DFT results

## TaTi₃P₂ in I4mm
PET-OMat-S (machine-learned potential) results
C44: 87.83 GPa
Poisson's ratio (Voigt–Reuss–Hill average): 0.278
longitudinal acoustic velocity (polycrystalline average): 6.321 km s⁻¹
transverse elastic wave velocity in the polycrystal: 3.505 km s⁻¹
elastic Debye temperature θ_D: 473.2 K

## Lu₂SnSe in R3̄m
PET-OMat-S (machine-learned potential) results
C44: 49.83 GPa
Poisson's ratio (Voigt–Reuss–Hill average): 0.340
longitudinal acoustic velocity (polycrystalline average): 3.252 km s⁻¹
transverse elastic wave velocity in the polycrystal: 1.603 km s⁻¹
elastic Debye temperature θ_D: 181.4 K

## CoNi₂Hg in P4/mmm
PET-OMat-S (machine-learned potential) results
C44: 63.88 GPa
Poisson's ratio (Voigt–Reuss–Hill average): 0.359
longitudinal acoustic velocity (polycrystalline average): 4.165 km s⁻¹
transverse elastic wave velocity in the polycrystal: 1.952 km s⁻¹
elastic Debye temperature θ_D: 275.8 K

## ScPt₅As in P4/mmm
MACE-MPA-0 (machine-learned potential) results
C44: 64.89 GPa
Poisson's ratio (Voigt–Reuss–Hill average): 0.348
longitudinal acoustic velocity (polycrystalline average): 4.205 km s⁻¹
transverse elastic wave velocity in the polycrystal: 2.031 km s⁻¹
elastic Debye temperature θ_D: 266.9 K

## Mg3Pt2In2 in R-3m
PET-OMat-S (machine-learned potential) results
C44: 19.90 GPa
Poisson's ratio (Voigt–Reuss–Hill average): 0.384
longitudinal acoustic velocity (polycrystalline average): 3.676 km s⁻¹
transverse elastic wave velocity in the polycrystal: 1.597 km s⁻¹
elastic Debye temperature θ_D: 199.1 K

## Y4SiSe3 in I4/mmm
PET-OMat-S (machine-learned potential) results
C44: 25.73 GPa
Poisson's ratio (Voigt–Reuss–Hill average): 0.256
longitudinal acoustic velocity (polycrystalline average): 4.926 km s⁻¹
transverse elastic wave velocity in the polycrystal: 2.820 km s⁻¹
elastic Debye temperature θ_D: 322.0 K

## VNbMoRu3 in P4mm
MACE-MPA-0 (machine-learned potential) results
C44: 55.24 GPa
Poisson's ratio (Voigt–Reuss–Hill average): 0.341
longitudinal acoustic velocity (polycrystalline average): 5.729 km s⁻¹
transverse elastic wave velocity in the polycrystal: 2.817 km s⁻¹
elastic Debye temperature θ_D: 381.9 K

## ordered Mo₃Sn₀.₅Ge₀.₅ in P4/mmm
PET-MAD-S 1.6 (machine-learned potential) results
C44: 79.83 GPa
Poisson's ratio (Voigt–Reuss–Hill average): 0.353
longitudinal acoustic velocity (polycrystalline average): 5.319 km s⁻¹
transverse elastic wave velocity in the polycrystal: 2.536 km s⁻¹
elastic Debye temperature θ_D: 337.6 K